First-principles data

We ran PBEsol on Co6Nb7 (space group No. 166) and found that its volume is 13.8 Å³ per atom.

When Fe5V5Si6 (space group No. 38) is calculated with PBE, the volume is 12.0 Å³ per atom.

When SnGe (space group R-3m) is calculated with LDA, the volume is 28.2 Å³ per atom.

We ran PET-OMat-S (machine-learned potential) on NiHfSi4 (space group No. 166) and found that its volume is 15.7 Å³ per atom.